Simulation summary

Crystal, Space group, Case, experiment, Theory, Result
tetrataenite (NiFe), -, "+1.5% uniaxial strain along [100], other dimensions held", "unstrained Fe0.5Ni0.5 (alloy, Fm-3m): saturation moment per atom 1.56 μB (single crystal, 300 K, disordered, volume magnetization)", DFT-PBEsol, net spin moment 1.59 Bohr magnetons per atom
Sn2AlTaO6, P4/mmm, -, -, DFT-PBEsol, calculated E_gap 1.06 eV
ZrTaN2, P-3m1, -, -, DFT (LDA), density of electronic states g(E) within roughly 0.2 eV on either side of the Fermi level 0.404 states/eV per atom; Fermi-surface average of vF 5.173 10⁵ m/s
Mo7RuN8, P-3m1, -0.5% biaxial strain in the (0001) plane, -, DFT-r2SCAN, density of electronic states g(E) within roughly 0.4 eV on either side of the Fermi level 0.455 states/eV per atom
delafossite CuInO2, -, -0.8% biaxial strain in the (11-20) plane, -, SevenNet-l3i5 (machine-learned potential), lowest zone-center optical phonon frequency (negative if imaginary) 120.1 1/cm
InGaSeTe, Fmmm, -, -, DFT-PBEsol, unit cell dimension a 6.505 Å; unit cell dimension b 11.32 Å; lattice parameter c 11.57 Å; density 6.100 g/cm^3; mean nearest-neighbour (NN) spacing 2.703 Å
In4Al2P3As3, P3m1, -, -, DFT-PBE, mean atomic volume 25.9 A^3/atom
γ-CuTi-type TiAg, -, -, -, DFT-r2SCAN, density of electronic states g(E) within roughly 0.2 eV on either side of the Fermi level 0.407 states/eV per atom